First-principles data

Calculations on NiPtAg4Cu10 in Pm with HSE (remark: doubtful: it includes the strain energy of another functional's geometry) yield a ΔE_mix vs. R3m NiAg2Cu5 and R3m PtAg2Cu5 of -10.16 meV atom⁻¹.